Calculated properties

Calculations on a sheet of Pb3SnO4 (space group Pm) (2 layers) with DFT (LDA) (remark: doubtful) yield an electron affinity χ of 3.65 eV.
With DFT-PBE, we obtain for Cd2SSe (11-20) (space group P3m1) (film 8.6 angstroms in thickness) an electron affinity χ of 4.31 eV.
With TPSS, we obtain for LiBiO3 (11-20) (space group R-3c) (film 10.9 angstroms in thickness) an electron affinity χ of 7.21 eV.
Calculations on the (0001) surface plane of lonsdaleite (C) (space group P6_3/mmc) (H-passivated thin film, t = 6.2 Å) with PBE+D3(BJ) yield an electron affinity χ of 0.98 eV.